Calculated properties

According to LDA on r2SCAN+rVV10 geometries, a free-standing (211) film of 5 cation layers cut from antipolar orthorhombic (Pbca) ZrO2 (indexed on a 10.1 × 5.3 × 5.1 Å cell, with 3 HF taken up on each face per 91 Å² cell) (remark: not checked against measurements; sensitive to the arrangement of H) has an absolute value of the vacuum-level discontinuity across the film of 0.00 eV.